Compound & System & Functional & Remark & Result \\
\hline
hydrogen-occupied oxygen vacancy (one H) in a-In-Ga-Zn-O, metal atomic ratio In:Ga:Zn = 1:1:2 & averaged over sites & HISS & a learned potential made the glass; not checked against measurements; leaves out levels buried in the valence band, so may be too shallow; some of its traps are shallow in r2SCAN, and may ionise in a larger cell & occupied Kohn–Sham defect level relative to the CBM, q = -1 -1.45 eV \\
hydrogen-occupied oxygen vacancy (one H) in a-In-Ga-Zn-O, metal atomic ratio In:Ga:Zn = 2:3:1 & averaged over sites & HSE06 (relaxed in HSE06) & a learned potential made the glass; not checked against measurements; leaves out levels buried in the valence band, so may be too shallow; some of its traps are shallow in r2SCAN, and may ionise in a larger cell & occupied Kohn–Sham defect level relative to the CBM, q = -1 -1.16 eV \\
an O vacancy holding one H in amorphous InGaZnO4 & mean over 3 sites with 1 In + 1 Ga + 2 Zn around the site & HSE & a learned potential made the glass; not checked against measurements; leaves out levels buried in the valence band; some of its traps are shallow in r2SCAN, and may ionise in a larger cell & occupied Kohn–Sham defect level relative to the CBM, q = -1 -0.62 eV \\
V_O defect in amorphous In-Ga-Zn oxide, In/Ga/Zn = 3/1/2 & 1 In, 1 Ga and 2 Zn in the first coordination shell of the O site, averaged over 4 sites & HSE & a learned potential made the glass; probably too shallow; leaves out levels buried in the valence band; some of its traps are shallow in r2SCAN, and may ionise in a larger cell & occupied Kohn–Sham defect level relative to the CBM, q = 0 -1.32 eV \\
an O vacancy holding one H in amorphous In-Ga-Zn oxide (In:Ga:Zn = 4:1:1) & mean over sites & HSE06 (relaxed in HSE06) & a learned potential made the glass; not checked against measurements; leaves out levels buried in the valence band, so may be too shallow; some of its traps are shallow in r2SCAN, and may ionise in a larger cell & occupied Kohn–Sham defect level relative to the CBM, q = -1 -0.81 eV \\
oxygen vacancy in amorphous mixed In–Zn oxide, metal ratio In:Zn = 1:2 & averaged over sites & HISS & a learned potential made the glass; leaves out levels buried in the valence band, so may be too shallow; some of its traps are shallow in r2SCAN, and may ionise in a larger cell & occupied Kohn–Sham defect level relative to the CBM, q = 0 -1.49 eV \\
V_O defect in amorphous In-Ga-Zn oxide, In/Ga/Zn = 3/1/1 & average over 3 sites, each O site surrounded by 3 In + 1 Ga & HSE & a learned potential made the glass; probably too shallow; leaves out levels buried in the valence band; some of its traps are shallow in r2SCAN, and may ionise in a larger cell & occupied Kohn–Sham defect level relative to the CBM, q = 0 -1.18 eV \\
oxygen vacancy in amorphous mixed Ga–Zn oxide, metal ratio Ga:Zn = 1:2 & averaged over sites & HSE06 (relaxed in HSE06) & a learned potential made the glass; probably too shallow; leaves out levels buried in the valence band, so may be too shallow & occupied Kohn–Sham defect level relative to the CBM, q = 0 -1.86 eV \\
interstitial H in amorphous In-Ga-Zn oxide (In:Ga:Zn = 1:2:1) & mean over sites & DD-PBE0 & a learned potential made the glass; not checked against measurements; leaves out levels buried in the valence band, so may be too shallow; some of its traps are shallow in r2SCAN, and may ionise in a larger cell & filled Kohn-Sham defect level relative to the conduction band minimum (charge -1, as a hydroxyl beside two trapped electrons) -2.07 eV \\